DFT results

[PBEsol] Ca3Au2Zn2Sb4 [P-3m1], neutral Sb-on-Zn antisite, 44-atom cell: N(E) within ~0.4 eV of EF = 0.183 states/eV per atom
[PBEsol] Fe2Co3Ni3 [P-4m2, no. 115], substitutional Mo impurity at the Fe site (MoFe) (next to 8 Co and 4 Ni), 1 in 8: N(E) within ~0.4 eV of EF = 0.923 states/eV per atom, near-EF spin polarization = -31.26 %, net magnetic moment of the simulation cell (spin only) = 41.16 μ_B, largest single-site spin moment (m_max) = 2.719 μ_B
[r²SCAN] La4Cu3Bi8 [P-4m2, no. 115], neutral vacancy on the Cu sublattice (VCu) (site 1 of 3), 30-atom cell: N(E) within ~0.4 eV of EF = 0.405 states/eV per atom
[r2SCAN+rVV10] Mo3Pd13 [Amm2, no. 38], substitutional Cu impurity at the Pd site (CuPd) (site 1 of 7), 1 in 26: N(E) within ~0.4 eV of EF = 0.818 states/eV per atom